{"compound": "In₄AlPSb₄", "space_group": "R3m", "method": "DFT (r2SCAN)", "density [g/cm³]": 5.197, "mean distance to the nearest neighbour [Å]": 2.720, "lattice constant a [Å]": 4.485, "lattice constant c [Å]": 55.25, "mean distance from the Al site to its 4 nearest neighbours [Å]": 2.655}
{"compound": "ZrIrCo₄", "space_group": "F-43m", "system": "+1% uniaxial strain along [001]", "method": "DFT-PBEsol", "density [g/cm³]": 11.49, "mean distance to the nearest neighbour [Å]": 2.480, "shortest distance from Ir to its first shell of neighbours [Å]": 2.763, "longest distance from Ir to its first shell of neighbours [Å]": 2.899, "mean transverse strain [%]": -0.331}